Calculated properties

Formula, System, Theory, Interatomic distance of the newly created Si-Si bond in the reaction product [angstrom], Bond distance of the new F-Si bond in the product state [angstrom]
otherwise H-saturated Si(001)(2×1), "reaction SiF4(g) → SiF3* + F* (dissociative adsorption) at neighbouring atoms of two dimers in one row (bare Si and bare Si), 2.36 nm² slab cell", r2SCAN+rVV10, 2.32, 1.61